Simulation summary

Within r2SCAN meta-GGA, La3Pt4Ga2 (#12) is found to have an interband imaginary permittivity ε″ at 0.5 eV of 69, an interband imaginary permittivity ε″ at 0.75 eV of 52, an interband imaginary permittivity ε″ at 1 eV of 36, an interband imaginary permittivity ε″ at 1.25 eV of 27, an interband imaginary permittivity ε″ at 1.5 eV of 20 and an interband imaginary permittivity ε″ at 2 eV of 14.
Within r2SCAN+rVV10, MnTi4Te8 (#12) is found to have a volume magnetization μ0M of 0.097 T and a P(EF) of -60 %.